{"compound": "Ca-Au-Ga-Al compound Ca2Au3GaAl4", "space_group": "P-4m2", "system": "(001)-oriented surface, Au termination above 2 Al", "method": "r²SCAN", "work function φ [eV]": 4.64}
{"compound": "Sr2In2O5", "space_group": "C2/m", "system": "In on Sr's site, in the growth that favours it most", "method": "r2SCAN with HSE06 band edges", "remark": "further charges may be stable", "formation energy at the VBM for charge state +1 [eV]": -1.60, "formation energy at the VBM for charge state -1 [eV]": 4.66}
{"compound": "Ta-Pt-In compound TaPt9In2", "space_group": "P4/mmm", "system": "pair of In_Ta and Ta_In antisite defects, charge: 0", "method": "r²SCAN", "ΔE for site exchange of a nearby atom pair [eV]": 0.08}
{"compound": "CoGaAl2", "space_group": "Cmcm", "system": "(010) surface, ending in Ga over 2 Al", "method": "r²SCAN", "E_surf [J m-2]": 1.27}
{"compound": "barium magnesium fluoride Ba6Mg7F26", "space_group": "Immm", "system": "(011)-oriented surface, 2 F (out of BaF2) termination above 2 Mg, from the bulk band edges", "method": "HSE06", "valence band maximum below the vacuum level [eV]": 9.69}
{"compound": "AuCu3-type Pd3La(100)", "system": "2 Pd termination above LaPd", "method": "r²SCAN", "work function φ [eV]": 4.87}
{"compound": "barium strontium silver phosphide BaSrAg2P2", "space_group": "P-3m1", "system": "(10-12)-oriented surface, P termination above Ag, from the bulk band edges", "method": "r2SCAN+rVV10", "electron affinity (EA) [eV]": 2.58}
{"compound": "Ir3Se8", "space_group": "R-3", "system": "dilute Mn solute", "method": "r²SCAN", "remark": "it replaces Ir", "solution energy referenced to the solute chemical potential at saturation [eV]": 0.19, "ΔV on adding the solute [Å³ per solute atom]": 5.3, "magnetic moment m of the solute [Bohr magnetons]": 4.0}
{"compound": "potassium tin oxide K4SnO4", "space_group": "P-1", "system": "K monovacancy, Wyckoff site 2i, x = 0.26, y = 0.91, z = 0.33", "method": "r2SCAN with HSE06 band edges", "remark": "further charges may be stable", "number of unpaired electrons per defect of charge 0": 1, "number of unpaired electrons per defect of charge -1": 0.00}
{"compound": "2-MnP4", "system": "C substituting for P, 2i site at (0.4, 0.3, 0.96), under the growth conditions most favorable for the defect", "method": "r2SCAN with HSE06 band edges", "formation energy ΔEf with the Fermi level at the center of the bandgap [eV]": 1.96}
{"compound": "hafnium manganese antimonide HfMnSb2", "space_group": "P-3m1", "system": "(0001)-oriented surface, half a layer of Mn termination above Sb", "method": "r²SCAN", "site-projected magnetic moment of the outermost Mn atoms [Bohr magnetons]": 4.16}
{"compound": "calcium scandium oxide CaSc2O4", "space_group": "Cmcm", "system": "O monovacancy, Wyckoff site 4c, atomic coordinates 0, 0.45, 0.25", "method": "r2SCAN with HSE06 band edges", "remark": "further charges may be stable", "emission linewidth at 300 K for hole capture by the +1 charge state [eV]": 0.59}
{"compound": "Zn2GeSiN4", "space_group": "I-4", "system": "Zn monovacancy, Wyckoff site 2c, atomic coordinates 0, 0.5, 0.25", "method": "r2SCAN with HSE06 band edges", "number of unpaired electrons per defect of charge +4": 0.00, "number of unpaired electrons per defect of charge +2": 0.00, "number of unpaired electrons per defect of charge +1": 1, "number of unpaired electrons per defect of charge -1": 1, "number of unpaired electrons per defect of charge -2": 0.00}
{"compound": "aluminum nitride AlN", "system": "interstitial S (S_i) diffusion, charge state 0", "method": "RPA+ on r2SCAN's orbitals", "remark": "this method missed its lab check", "3D migration barrier [eV]": 1.38}
{"compound": "β-PtO2(110)", "space_group": "Pnnm", "system": "O termination above O and 2 Pt", "method": "r²SCAN", "work function φ [eV]": 7.03}
{"compound": "tantalum niobium oxide Ta12NbO33", "space_group": "C2", "system": "(20-1)-oriented surface, O termination above Ta (out of TaO), O, O, Ta and O and, on the other side, O termination above O (out of TaO), O, Nb and TaO", "method": "r²SCAN", "surface energy averaged over both terminations [J m-2]": 1.20, "mean tensile surface stress averaged over in-plane directions [N/m]": 3.3}